{"compound": "tetragonal BaRh2P2 (0 0 1)", "space_group": "I4/mmm", "system": "terminated by half a layer of Ba, with P beneath", "method": "DFT (r2SCAN)", "work function [eV]": 1.61}